Simulation summary

Zr4RuPd in Cmmm, Mössbauer signal from 99Ru nuclei by r2SCAN → isomer shift against Ru metal (Ru) 0.10 mm/s, quadrupole coupling (Ru) -0.41 mm/s, field gradient Vzz (Ru) -5.34 ×10²¹ V/m², field gradient's asymmetry (Ru) 0.06
vacancy-ordered double perovskite Cs2RuBr6, Mössbauer signal from 99Ru nuclei by r2SCAN+rVV10 → isomer shift against Ru metal (Ru) -0.47 mm/s, quadrupole coupling (Ru) 1.60 mm/s, field gradient Vzz (Ru) 20.6 ×10²¹ V/m², field gradient's asymmetry (Ru) 0.01
Ca4RuN4 in P-1, Mössbauer signal from 99Ru nuclei by r2SCAN → isomer shift against Ru metal (Ru) 0.12 mm/s, quadrupole coupling (Ru) 1.69 mm/s, field gradient Vzz (Ru) 21.9 ×10²¹ V/m², field gradient's asymmetry (Ru) 0.23
Zr3Ru2Cu in P4/mmm, 99Ru Mössbauer spectrum by r2SCAN → isomer shift against Ru metal (Ru) 0.01 mm/s, quadrupole coupling (Ru) -0.01 mm/s, field gradient Vzz (Ru) -0.141 ×10²¹ V/m², field gradient's asymmetry (Ru) 0.00
La2RuPd in Amm2, 99Ru Mössbauer spectrum by r2SCAN → isomer shift against Ru metal (Ru) -0.29 mm/s, quadrupole coupling (Ru) 0.49 mm/s, field gradient Vzz (Ru) 6.33 ×10²¹ V/m², field gradient's asymmetry (Ru) 0.87
CaRu2AsP in I4mm, Mössbauer signal from 99Ru nuclei by r2SCAN → isomer shift against Ru metal (Ru) -0.51 mm/s, quadrupole coupling (Ru) 0.19 mm/s, field gradient Vzz (Ru) 2.49 ×10²¹ V/m², field gradient's asymmetry (Ru) 0.89
CaLa3Ru in Pmmm, 99Ru Mössbauer spectrum by r2SCAN → isomer shift against Ru metal (Ru) 0.38 mm/s, quadrupole coupling (Ru) -0.05 mm/s, field gradient Vzz (Ru) -0.66 ×10²¹ V/m², field gradient's asymmetry (Ru) 0.78
CoRu4Ir4 in I4/mmm, Mössbauer signal from 99Ru nuclei by r2SCAN → isomer shift against Ru metal (Ru) -0.05 mm/s, quadrupole coupling (Ru) 0.16 mm/s, field gradient Vzz (Ru) 2.02 ×10²¹ V/m², field gradient's asymmetry (Ru) 0.18
Ag3Mg2RuO6 in C2/m, 99Ru Mössbauer spectrum by r2SCAN → isomer shift against Ru metal (Ru) 0.04 mm/s, quadrupole coupling (Ru) 0.23 mm/s, field gradient Vzz (Ru) 3.03 ×10²¹ V/m², field gradient's asymmetry (Ru) 0.65
La2RuIn8 in P4/mmm, Mössbauer signal from 99Ru nuclei by r2SCAN → isomer shift against Ru metal (Ru) -0.60 mm/s, quadrupole coupling (Ru) -0.11 mm/s, field gradient Vzz (Ru) -1.43 ×10²¹ V/m², field gradient's asymmetry (Ru) 0.00
Zr5RuRh2 in Pbam, Mössbauer signal from 99Ru nuclei by r2SCAN → isomer shift against Ru metal (Ru) 0.04 mm/s, quadrupole coupling (Ru) -0.21 mm/s, field gradient Vzz (Ru) -2.71 ×10²¹ V/m², field gradient's asymmetry (Ru) 0.16
HfRuIrAl in F-43m, Mössbauer signal from 99Ru nuclei by r2SCAN → isomer shift against Ru metal (Ru) -0.42 mm/s, quadrupole coupling (Ru) 0.00 mm/s
Y2RuGa2 in C2/m, 99Ru Mössbauer spectrum by r2SCAN → isomer shift against Ru metal (Ru) -0.30 mm/s, quadrupole coupling (Ru) -0.35 mm/s, field gradient Vzz (Ru) -4.50 ×10²¹ V/m², field gradient's asymmetry (Ru) 0.91
SRO in R-3c, Mössbauer signal from 99Ru nuclei by r2SCAN → isomer shift against Ru metal (Ru) -0.33 mm/s, quadrupole coupling (Ru) -0.07 mm/s, field gradient Vzz (Ru) -0.88 ×10²¹ V/m², field gradient's asymmetry (Ru) 0.00
Y2RuIrZn in Imm2, Mössbauer signal from 99Ru nuclei by r2SCAN → isomer shift against Ru metal (Ru) 0.04 mm/s, quadrupole coupling (Ru) -0.76 mm/s, field gradient Vzz (Ru) -9.80 ×10²¹ V/m², field gradient's asymmetry (Ru) 0.32
Ti2FeRu2Rh3B2 in Pbam, Mössbauer signal from 99Ru nuclei by r2SCAN → isomer shift against Ru metal (Ru) -0.16 mm/s, quadrupole coupling (Ru) 0.16 mm/s, field gradient Vzz (Ru) 2.07 ×10²¹ V/m², field gradient's asymmetry (Ru) 0.58